{"compound": "La₄Ti₂N₄TeS₃", "space_group": "Amm2, No. 38", "method": "DFT-HSE06", "formation energy referenced to the I4/mmm phases of La₂TiN₂S₂ and La₂TiN₂Te₂ [meV/atom]": 30.82}